Computed values

Calculations on NiRuHfSi₂ (I4̄m2) with r2SCAN yield a volume per atom of 14.3 Å³ per atom.
With r2SCAN, we obtain for Cd2ZnTe3 (Cc) a volume per atom of 32.8 Å³ per atom.